First-principles data

Compound	Space group	Method	Remark	Result
majindeite (Mg2Mo3O8)	-	r²SCAN and r²SCAN+U	signs depend on the cell's orientation	linear electrooptic coefficient r51 (ionic term) 1.93 pm/V; linear electrooptic coefficient r13 (ionic term) 0.77 pm/V; linear electrooptic coefficient r33 (ionic term) 1.40 pm/V
chalcopyrite MgSiP2	-	r2SCAN	signs depend on the cell's orientation	linear electrooptic coefficient r63 (ionic term) 0.33 pm/V; linear electrooptic coefficient r41 (ionic term) 0.26 pm/V
KCa(CO3)F	P-6m2, hexagonal	r2SCAN	signs depend on the cell's orientation	linear electrooptic coefficient r22 (ionic term) -2.50 pm/V
AlPSe2S2	P222	r²SCAN and r²SCAN+rVV10	signs depend on the cell's orientation	linear electrooptic coefficient r52 (ionic term) 0.17 pm/V; linear electrooptic coefficient r41 (ionic term) 0.01 pm/V; linear electrooptic coefficient r63 (ionic term) -0.11 pm/V
Ca2MgAs2	Cmc2_1, orthorhombic	r²SCAN and r²SCAN+rVV10	signs depend on the cell's orientation	linear electrooptic coefficient r23 (ionic term) 1.02 pm/V; linear electrooptic coefficient r42 (ionic term) 0.39 pm/V; linear electrooptic coefficient r13 (ionic term) 0.84 pm/V; linear electrooptic coefficient r51 (ionic term) -0.12 pm/V; linear electrooptic coefficient r33 (ionic term) -0.03 pm/V
PbZr3O8	I-42m, tetragonal	r2SCAN	signs depend on the cell's orientation	linear electrooptic coefficient r41 (ionic term) 3.37 pm/V; linear electrooptic coefficient r63 (ionic term) 1.77 pm/V
CaMgP2Se6	R3	r²SCAN and r²SCAN+rVV10	signs depend on the cell's orientation	linear electrooptic coefficient r22 (ionic term) 0.16 pm/V; linear electrooptic coefficient r33 (ionic term) -0.21 pm/V; linear electrooptic coefficient r11 (ionic term) -0.04 pm/V; linear electrooptic coefficient r41 (ionic term) 0.06 pm/V; linear electrooptic coefficient r13 (ionic term) 0.02 pm/V; linear electrooptic coefficient r51 (ionic term) 0.00 pm/V
SeF	P1	r²SCAN and r²SCAN+rVV10	signs depend on the cell's orientation	linear electrooptic coefficient r33 (ionic term) -4.19 pm/V; linear electrooptic coefficient r51 (ionic term) -1.37 pm/V; linear electrooptic coefficient r21 (ionic term) -1.50 pm/V; linear electrooptic coefficient r13 (ionic term) -2.09 pm/V; linear electrooptic coefficient r62 (ionic term) 0.39 pm/V; linear electrooptic coefficient r61 (ionic term) 0.19 pm/V
BaBe2Si2O7	Pmn21	r2SCAN	signs depend on the cell's orientation	linear electrooptic coefficient r23 (ionic term) 0.59 pm/V; linear electrooptic coefficient r42 (ionic term) 0.49 pm/V; linear electrooptic coefficient r13 (ionic term) 0.43 pm/V; linear electrooptic coefficient r33 (ionic term) 0.10 pm/V; linear electrooptic coefficient r51 (ionic term) 0.05 pm/V
Ba5Ga6O14	Cmc2_1, orthorhombic	r2SCAN	signs depend on the cell's orientation	linear electrooptic coefficient r42 (ionic term) 0.40 pm/V; linear electrooptic coefficient r33 (ionic term) -0.36 pm/V; linear electrooptic coefficient r13 (ionic term) -0.34 pm/V; linear electrooptic coefficient r51 (ionic term) -0.33 pm/V; linear electrooptic coefficient r23 (ionic term) -0.13 pm/V
Sr2BiGaS5	Cmc2_1, orthorhombic	r²SCAN and r²SCAN+rVV10	signs depend on the cell's orientation	linear electrooptic coefficient r51 (ionic term) -3.48 pm/V; linear electrooptic coefficient r23 (ionic term) -2.15 pm/V; linear electrooptic coefficient r33 (ionic term) -1.85 pm/V; linear electrooptic coefficient r13 (ionic term) -1.48 pm/V; linear electrooptic coefficient r42 (ionic term) 0.26 pm/V
As2O3	P2_1, monoclinic	r²SCAN and r²SCAN+rVV10	signs depend on the cell's orientation	linear electrooptic coefficient r22 (ionic term) 0.75 pm/V; linear electrooptic coefficient r12 (ionic term) -0.56 pm/V; linear electrooptic coefficient r32 (ionic term) -0.49 pm/V; linear electrooptic coefficient r61 (ionic term) -0.30 pm/V; linear electrooptic coefficient r52 (ionic term) -0.30 pm/V; linear electrooptic coefficient r63 (ionic term) -0.11 pm/V
GeP2Se6	R3	r²SCAN and r²SCAN+rVV10	signs depend on the cell's orientation	linear electrooptic coefficient r33 (ionic term) 0.90 pm/V; linear electrooptic coefficient r11 (ionic term) -0.04 pm/V; linear electrooptic coefficient r22 (ionic term) -0.29 pm/V; linear electrooptic coefficient r13 (ionic term) 0.11 pm/V; linear electrooptic coefficient r51 (ionic term) 0.23 pm/V; linear electrooptic coefficient r41 (ionic term) -0.01 pm/V
AgBi2SbO6	R3	r2SCAN	signs depend on the cell's orientation	linear electrooptic coefficient r13 (ionic term) 7.20 pm/V; linear electrooptic coefficient r51 (ionic term) 5.34 pm/V; linear electrooptic coefficient r33 (ionic term) 5.61 pm/V; linear electrooptic coefficient r22 (ionic term) 3.91 pm/V; linear electrooptic coefficient r11 (ionic term) -2.53 pm/V; linear electrooptic coefficient r41 (ionic term) -2.44 pm/V
YInSeS	P-6m2	r²SCAN and r²SCAN+rVV10	signs depend on the cell's orientation	linear electrooptic coefficient r22 (ionic term) -0.38 pm/V
Ag2CdSiSe2S2	Fmm2, orthorhombic	r2SCAN	signs depend on the cell's orientation	linear electrooptic coefficient r51 (ionic term) 2.19 pm/V; linear electrooptic coefficient r23 (ionic term) -1.14 pm/V; linear electrooptic coefficient r42 (ionic term) -0.82 pm/V; linear electrooptic coefficient r13 (ionic term) 1.39 pm/V; linear electrooptic coefficient r33 (ionic term) 0.09 pm/V
BaAg2GeSe2S2	C2, monoclinic	r²SCAN and r²SCAN+rVV10	signs depend on the cell's orientation	linear electrooptic coefficient r12 (ionic term) 2.90 pm/V; linear electrooptic coefficient r32 (ionic term) -2.26 pm/V; linear electrooptic coefficient r43 (ionic term) -2.18 pm/V; linear electrooptic coefficient r61 (ionic term) 1.84 pm/V; linear electrooptic coefficient r22 (ionic term) -1.70 pm/V; linear electrooptic coefficient r63 (ionic term) -0.86 pm/V
BaCuPS4	I-4	r²SCAN and r²SCAN+rVV10	signs depend on the cell's orientation	linear electrooptic coefficient r51 (ionic term) 6.31 pm/V; linear electrooptic coefficient r41 (ionic term) 6.25 pm/V; linear electrooptic coefficient r13 (ionic term) 1.35 pm/V; linear electrooptic coefficient r63 (ionic term) 0.37 pm/V
MgZnTe2	P-4m2	r²SCAN and r²SCAN+rVV10	signs depend on the cell's orientation	linear electrooptic coefficient r13 (ionic term) 0.17 pm/V; linear electrooptic coefficient r51 (ionic term) -0.12 pm/V
CdAl4Sb4S	R3m, rhombohedral	r²SCAN and r²SCAN+rVV10	signs depend on the cell's orientation	linear electrooptic coefficient r33 (ionic term) -1.40 pm/V; linear electrooptic coefficient r22 (ionic term) 0.29 pm/V; linear electrooptic coefficient r13 (ionic term) -0.03 pm/V; linear electrooptic coefficient r51 (ionic term) -0.02 pm/V
BaAl4O7	Pmn21	r2SCAN	signs depend on the cell's orientation	linear electrooptic coefficient r33 (ionic term) 2.51 pm/V; linear electrooptic coefficient r13 (ionic term) 0.74 pm/V; linear electrooptic coefficient r23 (ionic term) 0.45 pm/V; linear electrooptic coefficient r51 (ionic term) 0.31 pm/V; linear electrooptic coefficient r42 (ionic term) -0.24 pm/V
MoP2O8	P21212	r²SCAN and r²SCAN+rVV10	signs depend on the cell's orientation	linear electrooptic coefficient r52 (ionic term) -1.14 pm/V; linear electrooptic coefficient r41 (ionic term) -1.01 pm/V; linear electrooptic coefficient r63 (ionic term) -0.03 pm/V
Zn2NF	Pna2_1, orthorhombic	r2SCAN	signs depend on the cell's orientation	linear electrooptic coefficient r51 (ionic term) -0.99 pm/V; linear electrooptic coefficient r13 (ionic term) 1.52 pm/V; linear electrooptic coefficient r23 (ionic term) 0.78 pm/V; linear electrooptic coefficient r42 (ionic term) -0.63 pm/V; linear electrooptic coefficient r33 (ionic term) -0.46 pm/V
Sr3Ta6Si4O26	P-62m	r2SCAN	signs depend on the cell's orientation	linear electrooptic coefficient r11 (ionic term) -0.03 pm/V
BaS3	P-421m	r²SCAN and r²SCAN+rVV10	signs depend on the cell's orientation	linear electrooptic coefficient r41 (ionic term) 0.48 pm/V; linear electrooptic coefficient r63 (ionic term) 0.40 pm/V
MgCd2O3	Cc, monoclinic	r2SCAN	signs depend on the cell's orientation	linear electrooptic coefficient r33 (ionic term) -0.65 pm/V; linear electrooptic coefficient r62 (ionic term) 0.12 pm/V; linear electrooptic coefficient r21 (ionic term) 0.00 pm/V; linear electrooptic coefficient r11 (ionic term) -0.30 pm/V; linear electrooptic coefficient r51 (ionic term) 0.01 pm/V; linear electrooptic coefficient r13 (ionic term) 0.03 pm/V
β-Ga2Se3	Cc, monoclinic	r2SCAN	signs depend on the cell's orientation	linear electrooptic coefficient r33 (ionic term) -1.98 pm/V; linear electrooptic coefficient r21 (ionic term) -0.36 pm/V; linear electrooptic coefficient r62 (ionic term) -0.33 pm/V; linear electrooptic coefficient r23 (ionic term) 1.09 pm/V; linear electrooptic coefficient r11 (ionic term) -0.03 pm/V; linear electrooptic coefficient r42 (ionic term) 0.60 pm/V
Ca3(BH4)3(BO3)	Cmc21	r2SCAN	signs depend on the cell's orientation	linear electrooptic coefficient r13 (ionic term) -0.34 pm/V; linear electrooptic coefficient r51 (ionic term) -0.14 pm/V; linear electrooptic coefficient r33 (ionic term) 0.19 pm/V; linear electrooptic coefficient r42 (ionic term) -0.10 pm/V; linear electrooptic coefficient r23 (ionic term) -0.13 pm/V
chalcopyrite MgGeP2	-	r2SCAN	signs depend on the cell's orientation	linear electrooptic coefficient r63 (ionic term) 0.62 pm/V; linear electrooptic coefficient r41 (ionic term) 0.44 pm/V
SrSnTeO6	P312	r2SCAN	signs depend on the cell's orientation	linear electrooptic coefficient r22 (ionic term) 0.06 pm/V; linear electrooptic coefficient r41 (ionic term) 0.02 pm/V
SrHfSi2O7	C2, monoclinic	r2SCAN	signs depend on the cell's orientation	linear electrooptic coefficient r41 (ionic term) 1.66 pm/V; linear electrooptic coefficient r43 (ionic term) -1.37 pm/V; linear electrooptic coefficient r32 (ionic term) -1.09 pm/V; linear electrooptic coefficient r22 (ionic term) 0.43 pm/V; linear electrooptic coefficient r52 (ionic term) 0.38 pm/V; linear electrooptic coefficient r63 (ionic term) 0.22 pm/V
Sr2Si5N8	Pmn2_1, orthorhombic	r2SCAN	signs depend on the cell's orientation	linear electrooptic coefficient r23 (ionic term) 0.53 pm/V; linear electrooptic coefficient r13 (ionic term) 0.16 pm/V; linear electrooptic coefficient r33 (ionic term) -0.48 pm/V; linear electrooptic coefficient r42 (ionic term) 0.10 pm/V; linear electrooptic coefficient r51 (ionic term) -0.47 pm/V